At the HSE06 level, Ta3Nb2Fe in Cmmm (no spin) (remark: doubtful: it includes the strain energy of another functional's geometry) shows an E − EFM (reference started ferromagnetic) of 555.6 meV per Fe atom. At the PET-OMat-S (machine-learned potential) level, CrFe2AuN (chromium iron gold nitride) in P4/mmm (remark: without LO-TO splitting) shows a highest Γ-point phonon frequency of 564 cm^-1. At the SCAN level, intermetallic TaPd in R-3m shows a ΔEf of -0.1 eV/atom. According to SG4, HgNiC6N6 in Fm-3m (on the lattice of NiZnC6N6) has an elastic stiffness coefficient c11 of 166.3 GPa, an elastic stiffness coefficient c12 of 65.77 GPa and an elastic stiffness coefficient c44 of -8.41 GPa. At the r2SCAN level, LaNi7O12 (lanthanum nickel oxide) in Im-3 shows a volume of 9 Å³/atom. According to MACE-MPA-0+D3(BJ) (machine-learned potential), Rb2Cs2TeSe in P21/m has a volume of 49 Å³/atom. According to PBEsol, AgBi2S3Cl in P21/m (+2% biaxial strain in the (001) plane, other dimensions held) has a calculated Eg^dir of 1.107 eV. At the PBEsol level, intermetallic MnCu2 in Immm shows a ΔEf of 0.1 eV/atom.